Calculated properties

| Formula | Symmetry | System | Method | Magnetization M [μB/atom] | experiment |
|---|---|---|---|---|---|
| Mn<sub>3</sub>Zr<sub>2</sub>Si<sub>4</sub> | No. 64 | - | GGA-PBE | 0.27 | - |
| RuCo<sub>2</sub>Si | No. 225 | using the Co<sub>2</sub>FeSi cell parameters | GGA-PBE | 0.81 | - |
| Nb2Cr2Ni2C | I-4m2 | - | GGA-PBE | 0.02 | - |
| L12 Ni3Fe | Pm-3m | +2% biaxial strain in the (001) plane, other dimensions held | rev-vdW-DF2 | 1.17 | unstrained Ni3Fe (Cu3Au type, Pm-3m): saturation moment per atom = 1.2 μB (0 K, ordered state) |